When O on 2 ML Pt/Pd(111) under +4% strain is calculated with HSE06 (our DFT code, free layers: 3, layers: 6), the ΔE_ads(O, 1/2 → 1 ML) is 0.22 eV. We ran HSE06 (VASP, free layers: 2, k points: 12, layers: 4) on O on 2 ML Cu/Ni(111) under +3% strain and found that its ΔE_ads(O, 1/2 → 1 ML) is 1.82 eV. We ran HSE06 (VASP, free layers: 2, k points: 12, layers: 4) on O/Al(1 ML)/Mo(110) (ε = -2.8%) and found that its ΔE_ads(O, 1/2 → 1 ML) is -4.74 eV. We ran RPA (VASP, free layers: 2, layers: 4) on O* on the Ir monolayer of Ir/Pt/Pd(111) with +4% applied strain and found that its ΔE_ads(O, 1/2 → 1 ML) is -1.34 eV. When oxygen adsorbed on Os(0001) strained by +0.5% is calculated with BEEF-vdW (Quantum ESPRESSO, free layers: 2, k points: 12, layers: 4), the ΔE_ads(O, 1/2 → 1 ML) is -1.49 eV. We ran HSE06 (VASP, free layers: 2, k points: 12, layers: 4) on oxygen on a monolayer of Os on Ir on Os(0001) at +2% strain and found that its ΔE_ads(O, 1/2 → 1 ML) is -1.63 eV. We ran the mean of r2SCAN and BEEF-vdW on oxygen on a monolayer of Ta on Rh on Ta(110) at -2% strain and found that its ΔE_ads(O, 1/2 → 1 ML) is -4.01 eV and its layer inversion energy for the two outermost layers under adsorbed oxygen is 1.1 eV atom⁻¹. When oxygen adsorbed on Ru(0001) strained by +0.5% is calculated with the mean of r2SCAN and BEEF-vdW, the ΔE_ads(O, 1/2 → 1 ML) is -1.71 eV and the layer inversion energy for the two outermost layers under adsorbed oxygen is 0.00 eV atom⁻¹. We ran RPA (GPAW) on oxygen adsorbed on Mo(110) strained by -2% and found that its ΔE_ads(O, 1/2 → 1 ML) is -3.45 eV. When oxygen on a monolayer of Cu on Cu on Co(0001) at +3% strain is calculated with HSE06 (VASP), the ΔE_ads(O, 1/2 → 1 ML) is 2.14 eV. We ran BEEF-vdW (Quantum ESPRESSO, free layers: 2, k points: 12, layers: 4) on oxygen on Zr(0001) at +0.7% strain and found that its ΔE_ads(O, 1/2 → 1 ML) is -5.13 eV. When oxygen on a monolayer of Al on Os(0001) is calculated with the mean of r2SCAN and BEEF-vdW, the ΔE_ads(O, 1/2 → 1 ML) is -4.81 eV and the layer inversion energy for the two outermost layers under adsorbed oxygen is 1.7 eV atom⁻¹. When oxygen on Nb(110) at -2% strain is calculated with the mean of r2SCAN and BEEF-vdW, the ΔE_ads(O, 1/2 → 1 ML) is -3.69 eV and the layer inversion energy for the two outermost layers under adsorbed oxygen is 0.00 eV atom⁻¹. We ran the mean of r2SCAN and BEEF-vdW on O/Al(1 ML)/Zn(0001) (ε = +2%) (remark: a layer is far from its own lattice) and found that its ΔE_ads(O, 1/2 → 1 ML) is -4.50 eV. We ran r2SCAN (our DFT code, free layers: 2, k points: 12, layers: 4) on adsorbed oxygen on a single-layer Ir skin on Ru(0001) and found that its ΔE_ads(O, 1/2 → 1 ML) is -0.02 eV. We ran r2SCAN (our DFT code) on O/Tc(1 ML)/Ru(0001) (ε = +2%) and found that its ΔE_ads(O, 1/2 → 1 ML) is -3.06 eV.